First-principles data

Within r2SCAN meta-GGA, orthorhombic B4TcTi (Immm, orthorhombic) is found to have a calculated density of 6.19 g cm⁻³, an energy relative to competing phases of 166 meV atom⁻¹, a cohesive energy of 6.56 eV/atom and a DOS at the Fermi level of 0.28 per eV per atom.

cubic AlAs was studied in r2SCAN+rVV10, where its calculated density equals 3.72 g cm⁻³, its energy relative to competing phases equals -608 meV atom⁻¹ and its cohesive energy equals 4.01 eV/atom. Experiment gives it a density of 3.76 g/cm³ (cubic, 300 K) and a cohesive energy of 178 kcal/mol, or 3.86 eV per atom (four-coordinate structure).

rhombohedral KScSe2 (R-3m, rhombohedral) was studied in r2SCAN meta-GGA, where its calculated density equals 3.85 g cm⁻³, its energy relative to competing phases equals -131 meV atom⁻¹ and its cohesive energy equals 4.36 eV/atom.

Within r2SCAN meta-GGA, tetragonal GeHfO4 (I4_1/a, tetragonal) is found to have a calculated density of 8.44 g cm⁻³, an energy relative to competing phases of -18 meV atom⁻¹ and a cohesive energy of 6.43 eV/atom.

tetragonal Nb4Te4W (I4/m, tetragonal) was studied in r2SCAN meta-GGA, where its calculated density equals 8.25 g cm⁻³ and its cohesive energy equals 5.15 eV/atom.

Within r2SCAN meta-GGA, tetragonal Pd3Ti (I4/mmm, tetragonal) is found to have a calculated density of 10.27 g cm⁻³, a cohesive energy of 4.86 eV/atom and a DOS at the Fermi level of 0.437 per eV per atom.

Within r2SCAN meta-GGA, tetragonal Mg2RhSr2 (P4/nmm, tetragonal) is found to have a calculated density of 3.12 g cm⁻³, an energy relative to competing phases of 77 meV atom⁻¹, a cohesive energy of 2.68 eV/atom and a DOS at the Fermi level of 0.47 per eV per atom.

Within r2SCAN meta-GGA, BaCdSb2 (I4/mmm) is found to have a calculated density of 6.31 g cm⁻³, an energy relative to competing phases of 17 meV atom⁻¹, a cohesive energy of 2.81 eV/atom and a DOS at the Fermi level of 0.16 per eV per atom. In experiments on it, the density is 6.56 g/cm³ (SrZnBi2 type, single crystal, X-ray density, X-ray diffraction).

Within r2SCAN+rVV10, monoclinic In5S6Tl (P2_1/m, monoclinic) is found to have a calculated density of 5.36 g cm⁻³, an energy relative to competing phases of 0 meV atom⁻¹ and a cohesive energy of 3.55 eV/atom.

Within r2SCAN meta-GGA, NTi2Zn MAX phase is found to have a calculated density of 5.59 g cm⁻³, an energy relative to competing phases of 39 meV atom⁻¹, a cohesive energy of 5.05 eV/atom and a DOS at the Fermi level of 0.47 per eV per atom.

rhombohedral BiLiS2 (R-3m, rhombohedral) was studied in r2SCAN meta-GGA, where its calculated density equals 5.40 g cm⁻³, its energy relative to competing phases equals -5 meV atom⁻¹ and its cohesive energy equals 3.29 eV/atom.

orthorhombic Al2LaY2 (Cmmm, orthorhombic) was studied in r2SCAN meta-GGA, where its calculated density equals 4.45 g cm⁻³ and its cohesive energy equals 4.18 eV/atom.